wurtzite AlN (space group P63mc), B on Al's site next to Mg on Al's site, charge -1, C1 symmetry
functional: HSE06 at r²SCAN's lattice
shortest B–N bond length at the defect: 1.588 Å